polar orthorhombic (Pca21) HfO2 with Sc on 12.5% of the cation sites and Nb on 12.5% of the cation sites, stress-free, one quasi-random Hf24Sc4Nb4O64 cell, uniform polarization reversal through the tetragonal structure | r2SCAN+rVV10 (remark: not checked against measurements) | energy barrier for polarization reversal 74.3 meV per formula unit | energy of the switched state relative to the initial state, with the dopant sites unchanged -0.8 meV per formula unit | c-axis spontaneous polarization, half the polarization change on switching 55.4 μC/cm²
polar orthorhombic (Pca21) ZrO2 with Gd on 3.12% of the cation sites, Ga on 3.12% of the cation sites and compensating vacancies on 1.56% of the O sites, stress-free, one quasi-random Zr30GdGaO63 cell, uniform polarization reversal with the polar and spacer layers swapping roles | DFT-LDA (remark: not checked against measurements) | energy barrier for polarization reversal 27.6 meV per formula unit | energy of the switched state relative to the initial state, with the dopant sites unchanged 15.0 meV per formula unit | c-axis spontaneous polarization, half the polarization change on switching 49.7 μC/cm²